First-principles data

## Ba9(AsO5)(AsO4)5 (P1, triclinic)
HSE06 results
calculated energy gap: 5.70 eV

## Co2NiGe3 (Cmmm), (110) surface
r2SCAN results
E_vac − E_F: 4.57 eV

## La2Zn17 (R-3m, rhombohedral)
r2SCAN results
D_calc: 7.46 g/cm^3
decomposition energy ΔE_d (compound minus competing phases): -2 meV/atom
atomisation energy per atom: 2.03 eV per atom
electronic density of states at the Fermi level N(E_F): 0.21 per eV per atom

## Ti3Cu2ZnGa6 (Cmmm, orthorhombic)
r²SCAN+rVV10 results
B_0: 131 GPa